Calculated properties

Formula; System; Theory; Remark; Result
an isolated pair of neutral Rb and Sr atoms; lowest electronic state found, relative to the separate atoms; scalar-relativistic PBE0; not checked against measurements; "interaction potential at an internuclear distance of 0.7 Å 705.9 eV; interaction potential at an internuclear distance of 0.8 Å 448.0 eV; interaction potential at an internuclear distance of 0.9 Å 298.1 eV; interaction potential at an internuclear distance of 1 Å 203.3 eV; interaction potential at an internuclear distance of 1.1 Å 141.5 eV; interaction potential at an internuclear distance of 1.2 Å 99.89 eV"
La replacing Zn at the 180° (21-30) DW in wurtzite-phase ZnO; IDB* structure, kink-kink separation 2.5 cells, kink-mediated wall motion using the existing kinks, defect charge state q = +1, areal density 1/(89 Å²) on the wall; LDA on r2SCAN+rVV10 geometries; "not checked against measurements; uncorrected for its images' field, which can attract the wall"; "barrier to the wall stepping through the defect in the more favorable direction 0.259 eV; barrier to the wall stepping through the defect in the less favorable direction 0.268 eV; highest overall energy barrier for domain-wall motion past the defect in the easier direction 0.645 eV; overall activation energy for the domain wall to cross the defect, harder direction 0.681 eV"